Crystal; Space group; Case; Functional; Remark; E_rel (q = -1, from the q = 0 geometry) [eV]
monoclinic hafnia; P2_1/c; hafnium-site cadmium (Cd_Hf), net spin moment: 0 μB for charge 0, 1 μB for charge -1; hybrid DFT (HSE06); "a lower electronic state was found; one charge is never the lowest (negative U); from an extrapolated curve; such values missed their lab check"; 4.28